DFT results

Within HSE06, the O_N–O_i pair in β-silicon nitride (No. 176) (remark: the host may rearrange around O_N(-3); some electrons of O_N(-3) may be the host's own; the host may rearrange around O_i(-2)) is found to have a complex binding energy for EF at the CBM (> 0 is attractive) of -1.03 eV. a (110)-oriented stannite-type CFTSe surface (terminated by half a layer of Se over FeSnSe2, from the bulk band edges) was studied in r2SCAN, where its valence band maximum below the vacuum level equals 5.30 eV. Br diffusing interstitially in cadmium telluride (charge state -1) was studied in RPA+ on HSE06's orbitals (remark: this method missed its lab check), where its migration energy Em for 3D transport equals 0.76 eV. Within r²SCAN with HSE06 band edges, Se_S in RbBS3 (No. 14) (4e position (0.43, 0.68, 0.67), grown under conditions most conducive to this defect) (remark: further charges may be stable) is found to have a formation energy in the 0 charge state with the Fermi level at the valence band maximum of 0.13 eV.